Simulation summary

## HfMnFe (Imma)
DFT (PBEsol) results
volume per atom: 13.5 Å³/atom

## EuBi₃O₄Cl₄ (Pmm2)
r2SCAN+rVV10 results
E_form: -1.89 eV per atom

## RbMn₄AsSe₃ (Amm2)
r2SCAN+rVV10 results
largest local moment: 4.00 Bohr magnetons
magnetisation μ_0M: 0.00 T
magnetic energy difference ΔE = E_other − E_FM (lowest-energy other order): -447 meV per magnetic atom

## honeycomb Li₂IrO₃
r2SCAN meta-GGA results
volumetric mass density: 7.83 g/cm³

## Co₈Si (I4/mmm)
r2SCAN meta-GGA results
E_form: -0.05 eV per atom

## RbIrGe₃ (I4mm)
r2SCAN meta-GGA results
volume per atom: 21.2 Å³/atom

## MgCN₂ (Pnnm)
r2SCAN meta-GGA results
volumetric mass density: 2.55 g/cm³
decomposition energy ΔE_d (compound minus competing phases): 58 meV per atom
atomisation energy per atom: 5.42 eV per atom

## CrTiF₅ (C2/m)
DFT (PBE) results
largest local moment: 3.01 Bohr magnetons
magnetisation μ_0M: 0.00 T
absolute value of the spin polarization at E_F: 0.0 %
magnetic energy difference ΔE = E_other − E_FM (lowest-energy other order): -2 meV per magnetic atom
experiment: CrTiF5 (C2/c): saturation moment per atom 0.254 μB (spontaneous, extrapolated to 0 K)

## LiNiBeSi (I4/mmm)
r2SCAN meta-GGA results
E_form: -0.21 eV per atom

## EuSO₃ (P2₁/m)
r2SCAN+rVV10 results
volume per atom: 13.6 Å³/atom

## Ba₂(SeO₃)(SeO₄) (P2₁/c)
r2SCANh results
E_form: -1.95 eV per atom

## RbTe6 (C2/c)
r2SCAN+rVV10 results
volume per atom: 35.8 Å³/atom

## TaSiI₃Cl₅ (Pm)
r2SCAN+rVV10 results
E_form: -1.13 eV per atom

## Nb₂FeCo₃ (R3̄m)
DFT-LDA results
total magnetic moment per atom: 0.26 μ_B/atom

## W₂FeNiSi₂ (Cmcm)
r2SCAN meta-GGA results
E_form: -0.30 eV per atom

## NaNiBO3 (P213)
r2SCAN+U, at 300 K with vibrations results
atomic volume at room temperature with phonon contributions (r2SCAN+U): 11.42 Å³/atom